charge-compensated Mo-doped polar orthorhombic ZrO2 (Pca2_1) with Mo on 6.25% and vacancies on 3.12% of the cation sites, σ = 0, single SQS configuration, Zr29Mo2O64 by r2SCAN (remark: not checked against measurements) -> lattice parameter a 5.305 angstrom, unit-cell dimension along the b axis 5.052 angstrom, lattice parameter c 5.086 angstrom
Mo(110) with half a monolayer of O adsorbed at three-fold hollows in a (2×1) pattern, Mo atom (bonded to 5 Cl) of intact adsorbed MoCl5, at a coverage of 0.89/nm² by RPBE ΔSCF on r²SCAN+rVV10 geometries (remark: its lab check passed, but had no case like this; partly dissociated, with a bond stretched by over 18%; at best metastable, as a reacted form is lower; about the mean of a spin-split line; less sure for a transition metal in a compound) -> Mo 3d5/2 core-level binding energy (CLBE, Fermi-level reference, aligned to one measured peak) 228.97 eV, Mo 3d5/2 CLS relative to the substrate component 1.07 eV
amorphous Si3N4 with 4.3×10¹⁴ cm⁻² NH2 and 4.3×10¹⁴ cm⁻² NH, H2 adsorbed on a full inhibitor layer of HCOOH (bound by HCOOH + NH2* → CHO2* + NH3; 4.3 per nm²), lateral cell area: 1.16 nm² by transition-state theory on optB88-vdW//r²SCAN+rVV10 (remark: r2SCAN+rVV10 missed its lab check on layers' densities and losses; one patch of a glass that a learned potential made; the slab has a lower form) -> Arrhenius activation energy for molecular desorption (250 °C) 0.04 eV, log10 of the molecular desorption rate constant in s⁻¹ at 150 °C 12.6, log10 of the molecular desorption rate constant in s⁻¹ at 250 °C 12.7, log10 of the molecular desorption rate constant in s⁻¹ at 350 °C 12.8, log10 of the molecular desorption rate constant in s⁻¹ at 450 °C 12.8
rutile MgF2, Hf_Mg defect by DD-RSH-CAM -> PL FWHM (300 K, hole capture, initial charge +1) 0.87 eV
Co/Si-terminated CoSi2(110) with adsorbed PH3 by detailed balance with unit sticking on RPBE//rev-vdW-DF2 (remark: the same calculation in rev-vdW-DF2 missed its lab check on binding energies) -> log10(kd/s⁻¹) for desorption at 200 °C 7.1, log10(kd/s⁻¹) for desorption at 300 °C 8.5, log10(kd/s⁻¹) for desorption at 400 °C 9.5
bulk CoCl2 (space group R-3m), etch reaction CoCl2(s) + 2 C2H6(g) → Co(C2H5)2(g) + 2 HCl(g) by ωB97M-V//r²SCAN+rVV10 (remark: only r2SCAN+rVV10 has a lab check's verdict; another spin state is close in energy) -> overall reaction energy per atom removed 6.68 eV
Si(001)-(2×1):H with one As atom in the nearest like top-layer position not directly bonded to the reaction site, which is itself not part of the H coverage, reaction SiH2Cl2(g) → SiH2Cl* + Cl* (dissociative adsorption) at the two atoms of one dimer (bare Si and bare Si), As with no H attached, in-plane cell area 2.36 nm2 by transition-state theory on r²SCAN+rVV10 (remark: this method missed its lab check on barriers) -> log10 of the surface reaction rate constant in s⁻¹, starting from the adsorbed state, at 800 °C 11.5, log10 of the surface reaction rate constant in s⁻¹, starting from the adsorbed state, at 1000 °C 11.6
h-BN-like GaN with 16.7% Sc substitution on the cation sublattice, layers constrained to be planar, Ga40Sc8N48 SQS supercell, one configuration, coherent with wurtzite (0001) at -3% biaxial strain by r²SCAN+rVV10 -> mean net Bader charge of Ga 1.63 e, mean net Bader charge of Sc 1.91 e, mean net Bader charge of N -1.68 e
gas-phase reaction cyclo[C(CH3)(SiCl3)CHCHCHCH] → cyclo[C(CH2)CHCHCHCH] + SiHCl3 by ωB97M-V//PBE0-D3(BJ) (remark: not checked against measurements) -> ΔH_rxn at 298 K 138.5 kJ/mol
otherwise clean Si0.75Ge0.25(001)(2×1) of an unrelaxed epilayer lattice-locked to silicon, −1.0% biaxial strain, reaction H* + H* → H2(g) (recombinative desorption) at the two atoms of one dimer (Si-H and Si-H), 2.36 nm² slab cell by r²SCAN+rVV10 (remark: this method missed its lab check on barriers; one random arrangement of the alloy) -> forward reaction barrier, Ea,fwd 2.46 eV, reverse activation barrier measured from the adsorbed final state 0.49 eV
O vacancy near the SiO2/Si0.5Ge0.5(001) interface, Si0.5Ge0.5 coherently strained to Si, within amorphous SiO2 at 0.7 Å from interface 2, bonded neighbors of site: 2 Si, EF − EV(Si0.5Ge0.5) = 0, vs. molecular O2 by HSE06 (remark: one site in one model; includes a wider rearrangement of the stack; the carrier is trapped on other atoms nearby; not checked against measurements) -> defect formation energy in charge state -1 7.71 eV
a-Al2O3 with an OH site density of 7.2 sites/nm², Mo(CO)6 adsorbed on a full inhibitor layer of 1-octanethiol (bound by OctSH + OH* → C8H17S* + H2O; 4.5 per nm²), lateral cell area: 1.11 nm² by ωB97M-V//r²SCAN+rVV10 (remark: not checked against measurements; one patch of a glass that a learned potential made; the slab has a lower form) -> energy change on adsorption of the intact molecule (negative if bound) -0.52 eV
cleavage of fluorine from surface-bound TaF5, with TaF4 and F both staying adsorbed, on TaSi2(10-12) terminated by silicon by harmonic transition-state theory on rev-vdW-DF2 (remark: this method missed its lab check on barriers; the barrier may be too low, as DFT didn't follow the whole path) -> 200 °C forward rate constant, log10(k/s⁻¹) 7.5, 300 °C forward rate constant, log10(k/s⁻¹) 8.3, 400 °C forward rate constant, log10(k/s⁻¹) 8.8, log10 of the reverse rate constant in s⁻¹ at 300 °C, per site at unit coverages 5.5, log10 of the reactive uptake coefficient per gas-surface collision at T = 300 °C -2.0
HfF4 adsorbed on Si(100)-(2×1), with one H on each dimer atom, coverage 0.85 per nm², intact by HSE06-D3//r²SCAN+rVV10 (remark: not checked against measurements) -> adsorption energy E_ads (negative = exothermic) -0.64 eV
gaseous tetrakis(dimethylamino)silane (Si(NMe2)4), Si atom (bonded to 4 N), molecule in vacuo by r²SCAN on r²SCAN+rVV10 geometries -> Bader charge on Si in the ground state 3.09 e, final-state Bader charge of Si, including the core-hole charge 3.08 e
a-SiO2 with an OH site density of 4.1 sites/nm², (1-ethyl-1,4-cyclohexadiene)(ethylbenzene)ruthenium adsorbed on a full inhibitor layer of acetic acid (bound by AcOH + OH* → C2H3O2* + H2O; 3.4 per nm²), lateral cell area: 1.45 nm² by transition-state theory on rev-vdW-DF2//r²SCAN+rVV10 (remark: not checked against measurements; one patch of a glass that a learned potential made; the slab has a lower form; with estimated vibrations) -> log10 of the molecular desorption rate constant in s⁻¹ at 150 °C 12.0